Simulation summary

We ran r²SCAN+rVV10 on 121Sb Mössbauer spectroscopy of Ba2Sb2Se5 (P21) and found that its average Mössbauer isomer shift (IS) referenced to InSb is -3.91 mm/s.
When 121Sb Mössbauer spectroscopy of Sr2MnRh4Sb3 (P-4m2) is calculated with DFT-r2SCAN, the average Mössbauer isomer shift (IS) referenced to InSb is 1.93 mm/s.
When 121Sb Mössbauer spectroscopy of Sb3Te2S (P-3m1) is calculated with r²SCAN+rVV10, the average Mössbauer isomer shift (IS) referenced to InSb is -5.37 mm/s.
When 121Sb Mössbauer spectroscopy of Sb2Se3 (C2/m) is calculated with r²SCAN+rVV10, the average Mössbauer isomer shift (IS) referenced to InSb is -6.43 mm/s.
We ran r²SCAN+rVV10 on 121Sb Mössbauer spectroscopy of Sb2TeS2 (R3m) and found that its average Mössbauer isomer shift (IS) referenced to InSb is -7.27 mm/s.
We ran r²SCAN+rVV10 on 121Sb Mössbauer spectroscopy of RuAuSb6 (C2/m) and found that its average Mössbauer isomer shift (IS) referenced to InSb is -1.06 mm/s.
We ran DFT-r2SCAN on 121Sb Mössbauer spectroscopy of HfZr2Pd4Sb4 (Pm) and found that its average Mössbauer isomer shift (IS) referenced to InSb is 1.79 mm/s.
When 121Sb Mössbauer spectroscopy of cervantite (SbO2) is calculated with DFT-r2SCAN, the average Mössbauer isomer shift (IS) referenced to InSb is 1.09 mm/s.
We ran r²SCAN+rVV10 on 121Sb Mössbauer spectroscopy of Ca2Au2BiSb (Pm) and found that its average Mössbauer isomer shift (IS) referenced to InSb is 0.46 mm/s.
When the 121Sb Mössbauer spectrum of SnSb3 (Pmm2) is calculated with r²SCAN+rVV10, the average Mössbauer isomer shift (IS) referenced to InSb is -2.09 mm/s.
We ran DFT-r2SCAN on the 121Sb Mössbauer spectrum of Ni2Sb3Te (Pm) and found that its average Mössbauer isomer shift (IS) referenced to InSb is -1.30 mm/s.
When 121Sb Mössbauer spectroscopy of Zr2Ir2SbAs (Pm) is calculated with DFT-r2SCAN, the average Mössbauer isomer shift (IS) referenced to InSb is 2.67 mm/s.